Computed values

We ran DD-PBE0 on HSE06 geometries on the (Sc_Mg–Ti_Mg) defect complex in MgO (charge 0, spin 3/2, about C2v symmetry, nucleus: O with 5 Mg at 2.07 to 2.11 Å and 1 Ti at 2.23 Å, 2.23 Å from the atom with the most spin, mean of 2 alike) and found that its ¹⁷O A_iso is 0.80 MHz, its axial component of the ¹⁷O hyperfine tensor, (A∥ − A_iso)/2 is 0.53 MHz, its ¹⁷O quadrupolar coupling constant C_Q is -0.19 MHz and its net spin within the atom's Voronoi cell is 0.035 electrons. We ran HSE06 on an O vacancy with added H near the interface of monoclinic HfO2(001) on amorphous SiO2 (within monoclinic HfO2, 0.2 Å away from interface no. 1) (remark: one site in one model; a metastable level; the passivant doesn't stay bonded at the defect; includes a wider rearrangement of the stack; its depth differs with its charge; this method missed its lab check) and found that its CTL (+3/+2) relative to the m-HfO2 VBM is 4.68 eV. When V_O–H complex near the a-HfO2/a-InGaZnO4 interface (a-InGaZnO4 side of interface 2, d = 2.0 Å) is calculated with r2SCAN (remark: one site in one model; shallow levels aren't counted; the passivant doesn't stay bonded at the defect; includes a wider rearrangement of the stack; its depth differs with its charge), the stable charge state q for any E_F in the a-InGaZnO4 gap is 3 e. We ran HSE06 on the (Cl_O–F_O) defect complex in monoclinic ZrO2 (charge +1, spin 1/2, on the O site with 3 Zr at a mean 2.09 Å and the O site with 3 Zr at a mean 2.09 Å, about C1 symmetry, nucleus: O with 4 Zr at 2.17 to 2.26 Å, 2.17 Å from the atom with the most spin) and found that its ¹⁷O A_iso is -0.39 MHz, its axial component of the ¹⁷O hyperfine tensor, (A∥ − A_iso)/2 is -2.98 MHz, its ¹⁷O quadrupolar coupling constant C_Q is -1.05 MHz, its EFG asymmetry parameter η is 0.48, its net spin within the atom's Voronoi cell is 0.037 electrons and its p-orbital spin population in the atom's PAW sphere is 0.004 electrons.